Simulation summary

At the HSE06//r2SCAN+rVV10 level, initially bare 4H-SiC(11-20), after adsorbing 18.6 H per nm² (1.07 nm² cell) (remark: a rebuilt layer, which a real surface needn't reach; r2SCAN+rVV10 missed its lab check on level shifts) shows a highest occupied level of the slab's upper half (relative to vacuum) of -5.97 eV and a lowest unoccupied level of the slab's upper half (relative to vacuum) of -1.98 eV.